First-principles data

Crystal; Space group; System; measured; Method; Remark; Result
trigonal Mo2Pt3; P3m1; at 12 gigapascals; -; PBEsol; -; average DOS within approximately ±0.2 eV of the Fermi level 0.823 states/eV per atom
monoclinic Sn2C7Si; Cm; -; -; r2SCAN; -; average DOS within approximately ±0.2 eV of the Fermi level 0.020 states/eV per atom
gupeiite (Fe3Si); -; -; ordered moment 2.3 μB (D03, for Fe, B site, approximate, neutron diffraction); r2SCAN; -; "average DOS within approximately ±0.2 eV of the Fermi level 0.656 states/eV per atom; average Fermi velocity 4.441 10⁵ m/s; spin polarisation near the Fermi level -45.80 %; largest local magnetic moment (spin contribution) 2.713 μ_B"
monoclinic AgCu2Al5; Cm; -; -; HSE06; -; average DOS within approximately ±0.2 eV of the Fermi level 0.236 states/eV per atom
Ag4MoTe4; I-42m; -; -; vdW-DF-C09; -; "average DOS within approximately ±0.2 eV of the Fermi level 0.349 states/eV per atom; spin polarisation near the Fermi level 98.43 %; largest local magnetic moment (spin contribution) 1.755 μ_B"
InAl4N2Sb3; R3m; -; -; HLE17; -; average DOS within approximately ±0.2 eV of the Fermi level 0.179 states/eV per atom
rhombohedral Nb2NiAl3; R-3m; -; -; PBEsol; -; "average DOS within approximately ±0.2 eV of the Fermi level 0.611 states/eV per atom; GH 113.2 GPa; Hill-averaged Young's modulus 277.3 GPa; C11 317.1 GPa; C12 72.33 GPa; C13 105.0 GPa"
TiCr2; Fd-3m; -1.2% uniaxial strain along [111]; -; MGGAC; doubtful: the k-mesh, or the interpolation on it, may be too coarse; average DOS within approximately ±0.2 eV of the Fermi level 0.476 states/eV per atom
Nb2GaC MAX phase; P63/mmc; -; -; OFR2; -; average DOS within approximately ±0.2 eV of the Fermi level 0.439 states/eV per atom
Ca3Ga4Si2; C2/m; +2% uniaxial strain along [100], other dimensions held; -; GAM; -; average DOS within approximately ±0.2 eV of the Fermi level 0.319 states/eV per atom
rhombohedral Li2CaAg2P2; R-3m; -; -; TPSS; -; average DOS within approximately ±0.2 eV of the Fermi level 0.110 states/eV per atom
orthorhombic CaMn2C2; Fddd; spin-polarized, FM; -; LDA; -; "average DOS within approximately ±0.2 eV of the Fermi level 0.765 states/eV per atom; spin polarisation near the Fermi level -49.97 %; largest local magnetic moment (spin contribution) 0.701 μ_B"
Au5Al; P4/mmm; -; -; BEEF-vdW; -; average DOS within approximately ±0.2 eV of the Fermi level 0.271 states/eV per atom
trigonal LiGaSTe; P3m1; -; -; LDA; -; average DOS within approximately ±0.2 eV of the Fermi level 0.310 states/eV per atom
orthorhombic PrFeSiGe; Amm2; -; -; PBEsol; -; "average DOS within approximately ±0.2 eV of the Fermi level 1.815 states/eV per atom; spin polarisation near the Fermi level 73.08 %; largest local magnetic moment (spin contribution) 1.983 μ_B"
trigonal MoW2Se3Te3; P3m1; -; -; LDA; -; average DOS within approximately ±0.2 eV of the Fermi level 0.377 states/eV per atom
monoclinic Ni3AgSn2Sb; Cm; at 16 gigapascals; -; r2SCAN; -; average DOS within approximately ±0.2 eV of the Fermi level 0.366 states/eV per atom
monoclinic VNiCl4I2; C2/m; -; -; rVV10; -; "average DOS within approximately ±0.2 eV of the Fermi level 0.686 states/eV per atom; spin polarisation near the Fermi level 88.63 %; largest local magnetic moment (spin contribution) 1.397 μ_B"
Ca2Pt2GaSn3; Cm; at 1.5 GPa; -; r²SCAN+SOC; -; average DOS within approximately ±0.2 eV of the Fermi level 0.281 states/eV per atom
cubic BiI; F-43m; -; -; r2SCAN; -; "average DOS within approximately ±0.2 eV of the Fermi level 1.246 states/eV per atom; average Fermi velocity 3.661 10⁵ m/s"
RuCoPbO6; P312; -2.25% uniaxial strain along [0001], other dimensions held; -; r2SCAN; -; "average DOS within approximately ±0.2 eV of the Fermi level 0.331 states/eV per atom; spin polarisation near the Fermi level 69.46 %; largest local magnetic moment (spin contribution) 1.172 μ_B"
TiRhCoCd; F-43m; -; -; r2SCAN; -; "average DOS within approximately ±0.2 eV of the Fermi level 0.256 states/eV per atom; average Fermi velocity 3.461 10⁵ m/s; GH 67.21 GPa; Hill-averaged Young's modulus 179.8 GPa; C11 255.9 GPa; C12 148.8 GPa"
rhombohedral BiFeO3; R3m; -; BiFeO3 (R3c): ordered moment 3.8 μB (for Fe, approximate); optB88-vdW; -; "average DOS within approximately ±0.2 eV of the Fermi level 0.731 states/eV per atom; spin polarisation near the Fermi level -58.35 %; largest local magnetic moment (spin contribution) 3.657 μ_B"
Cu2Se3; Cmcm; -; -; r²SCAN+rVV10; -; average DOS within approximately ±0.2 eV of the Fermi level 0.486 states/eV per atom
tetragonal LiRuPb2O6; I4/m; -; -; PBEsol; -; average DOS within approximately ±0.2 eV of the Fermi level 0.344 states/eV per atom
trigonal Mg2LaAs2; P-3m1; +3% equibiaxial strain in (0001); -; r2SCAN; -; "average DOS within approximately ±0.2 eV of the Fermi level 0.407 states/eV per atom; average in-plane stress (σxx + σyy)/2 (tensile > 0) 3.216 GPa"
PdCo3SiGe3; Cm; -0.8% biaxial strain in the (100) plane; -; HSE06; -; "average DOS within approximately ±0.2 eV of the Fermi level 0.255 states/eV per atom; E_strained − E_unstrained 1.161 meV atom⁻¹; average in-plane stress (σxx + σyy)/2 (tensile > 0) -1.847 GPa"
rhombohedral Si5CSn4; R3m; at 6 gigapascals; -; r2SCAN; -; average DOS within approximately ±0.2 eV of the Fermi level 0.063 states/eV per atom
tetragonal Co2HfSi2; I4/mmm; -; -; r2SCAN; -; average DOS within approximately ±0.2 eV of the Fermi level 0.428 states/eV per atom
monoclinic CrPd6Au2; C2/m; -; -; WC; not the ground state; "average DOS within approximately ±0.2 eV of the Fermi level 1.227 states/eV per atom; spin polarisation near the Fermi level 44.16 %; largest local magnetic moment (spin contribution) 3.079 μ_B"
tetragonal MgPd5Ag2; I4/mmm; -; -; r2SCAN; -; "average DOS within approximately ±0.2 eV of the Fermi level 0.709 states/eV per atom; GH 45.60 GPa; Hill-averaged Young's modulus 123.5 GPa; C11 173.4 GPa; C12 127.9 GPa; C13 123.8 GPa"
Sc2FeZn4Ge2; I4/mmm; on the lattice of Sc2FeAl4Ge2; -; PBEsol+SOC; -; "average DOS within approximately ±0.2 eV of the Fermi level 0.570 states/eV per atom; largest local magnetic moment (spin contribution) 2.200 μ_B; highest atom-resolved orbital moment mL in absolute value 0.078 μ_B"